ordered Cd0.5Zn0.5S0.75Te0.25 (R3m); Stillinger-Weber (force field); shear modulus (VRH average): 32.99 GPa; E_Hill: 87.57 GPa; elastic constant C11: 146.3 GPa; elastic constant C12: 66.27 GPa; elastic constant C13: 55.36 GPa; elastic constant C33: 119.7 GPa
V3In (Pm-3n); MACE-MPA-0 (machine-learned potential) (remark: doubtful: the cell is unstable against strain in DFT); shear modulus (VRH average): 31.75 GPa; E_Hill: 88.99 GPa; elastic constant C11: 187.4 GPa; elastic constant C12: 131.4 GPa; elastic constant C44: 34.52 GPa; Hill-averaged Poisson ratio: 0.401
Ru2CoAl4 (R-3m); MACE-MPA-0 (machine-learned potential); shear modulus (VRH average): 64.13 GPa; E_Hill: 169.6 GPa; elastic constant C11: 263.2 GPa; elastic constant C12: 110.8 GPa; elastic constant C13: 98.05 GPa; elastic constant C33: 289.4 GPa
Ba2Al3GaTe8 (P-42m); HISS; shear modulus (VRH average): 14.53 GPa; E_Hill: 36.33 GPa; highest Γ-point phonon frequency of the simulation cell: 371.9 cm-1; energy of mixing ΔE_mix (reference states: BaAl2Te4 and BaGa2Te4, both in space group P4/nbm): -0.079 meV/atom; Hill-averaged Poisson ratio: 0.250; polycrystalline longitudinal sound velocity: 3.001 km s⁻¹
ZnIn2Te2Se2 (C2); PBEsol; shear modulus (VRH average): 16.79 GPa; E_Hill: 42.70 GPa; Hill-averaged Poisson ratio: 0.272; polycrystalline longitudinal sound velocity: 3.080 km s⁻¹; aggregate shear-wave velocity VS: 1.725 km s⁻¹
ordered In0.75Ga0.25P0.75Sb0.25 (Pmm2); PBEsol; shear modulus (VRH average): 30.16 GPa; E_Hill: 77.67 GPa; Hill-averaged Poisson ratio: 0.287; Vickers hardness HV from an empirical formula: 4.554 GPa; polycrystalline longitudinal sound velocity: 4.482 km s⁻¹; aggregate shear-wave velocity VS: 2.448 km s⁻¹
Sr3NiO4 (R-3c); PET-OMat-S (machine-learned potential); shear modulus (VRH average): 41.90 GPa; E_Hill: 107.3 GPa; elastic constant C11: 153.1 GPa; elastic constant C12: 63.69 GPa; elastic constant C13: 48.15 GPa; elastic constant C33: 118.3 GPa
HfMoSi (Ima2); PET-OMat-S (machine-learned potential); shear modulus (VRH average): 82.49 GPa; E_Hill: 213.4 GPa; Hill-averaged Poisson ratio: 0.293; polycrystalline longitudinal sound velocity: 5.270 km s⁻¹; aggregate shear-wave velocity VS: 2.849 km s⁻¹; Debye characteristic temperature from elastic data: 372.0 K
double perovskite Sr2AlTaO6; PBEsol; shear modulus (VRH average): 115.0 GPa; E_Hill: 285.7 GPa; elastic constant C11: 325.1 GPa; elastic constant C12: 114.0 GPa; elastic constant C44: 121.8 GPa
Li2NbSbO6 (R-3); SevenNet-0 (machine-learned potential); shear modulus (VRH average): 83.24 GPa; E_Hill: 205.3 GPa; elastic constant C11: 230.2 GPa; elastic constant C12: 52.92 GPa; elastic constant C13: 90.25 GPa; elastic constant C33: 232.1 GPa
GePdNi2Si2 (P4mm); MACE-MPA-0 (machine-learned potential); shear modulus (VRH average): 28.75 GPa; E_Hill: 80.33 GPa; elastic constant C11: 178.4 GPa; elastic constant C12: 79.96 GPa; elastic constant C13: 110.1 GPa; elastic constant C33: 244.5 GPa
VMoN2 (Amm2); PET-OMat-S (machine-learned potential); shear modulus (VRH average): 201.9 GPa; E_Hill: 508.3 GPa; Hill-averaged Poisson ratio: 0.259; polycrystalline longitudinal sound velocity: 8.963 km s⁻¹; aggregate shear-wave velocity VS: 5.115 km s⁻¹; Debye characteristic temperature from elastic data: 801.7 K